Calculated properties

Calculations on LiHfRhSn (space group F-43m, cubic) with GGA-PBEsol yield a minimum optical phonon frequency ω_min at the Γ point (imaginary modes negative) of 155.9 cm-1, an average ε∞ of 17.09, a zero-frequency electronic refractive index (directional average) of 4.134 and a birefringence (ne − no) of 0.000. With PBEsol+D3, we obtain for CaAl2Ge2O8 (space group P-3) a cell volume per atom of 14 Å³ per atom. With SCAN+rVV10, we obtain for ZnHg2SeTe2 (space group P3m1, trigonal) a cell volume per atom of 30 Å³ per atom. Calculations on KSrRhH6 (space group F-43m, cubic) (biaxially strained by +3% in the (110) plane, cell otherwise fixed) with r2SCAN+D3(BJ)-ATM yield a static dielectric constant ε0 of 8.